Calculated properties

crystal	space group	system	theory	remark	result	measured
tetragonal Ta4V5	I4/mmm, #139	-	SG4	-	energy of formation 0.04 eV per atom	-
BaRh2P2	I4/mmm	-	rev-vdW-DF2	-	density of states within about 0.2 eV of the Fermi level 0.689 states/eV per atom	-
Si	C2/m	+3.6% biaxial strain in the (010) plane, other dimensions held	GW (G0W0@PBE)	-	calculated smallest direct gap 1.528 eV	unstrained Si (phase not stated): smallest direct gap 3.4 eV (4 K)
trigonal TiSnTaTe6	P3m1, #156	-	rVV10	-	energy of formation -0.28 eV per atom	-
cubic BiTlF6	Fm-3m, #225	uniaxial strain ε = +1.2% along [001]	r²SCAN	-	energy relative to the unstrained cell 1.353 meV/atom; uniaxial stress, positive in tension 2.066 GPa	-
monoclinic InGa3N3Sb	Cm, #8	biaxially strained by -1.2% in the (001) plane	r²SCAN	-	longest distance from In to its first shell of neighbours 2.498 Å; strain normal to the (001) plane 1.320 %	-
monoclinic Pb6Cd4Se4TeS5	Pm, #6	uniaxial strain ε = -1.5% along [100]	LDA	-	calculated band gap 0.25 eV	-
AsInS2	R3m	-	GGA-PBEsol	-	volume 21.7 Å³ per atom	-
LaRu3Ni2	P6/mmm	-	r²SCAN	-	density 9.697 g/cm³; mean distance to the nearest neighbour 2.632 Å; lattice constant a 5.145 Å; lattice constant c 4.180 Å; mean distance from the Ru site to its 8 nearest neighbours 2.568 Å	-
orthorhombic HfZr2GeO8	Cmmm, #65	-	HSE06+BSE	-	refractive index at 589 nm with excitons 2.128	-
β-cristobalite silicon(IV) oxide	I-42d, #122	-	HSE06	doubtful: two programs disagree under PBEsol	lattice constant a 5.034 Å	a = 5.07, c = 7.17 Å (β-cristobalite)
V3TaS2Se4Te2	P3m1	-	r²SCAN+D3(BJ)	-	energy of formation -0.80 eV per atom	-